- Ir$_{2}$CuNiAl$_{4}$ [C222]: DFT (PBEsol) wavenumber of the lowest-lying optical phonon at the Brillouin zone centre (negative if imaginary) 93.54 cm⁻¹
- Lu$_{2}$C$_{3}$N$_{6}$ [R$\bar{3}$c]: hybrid DFT (HSE06) formation energy per atom -0.8 eV/atom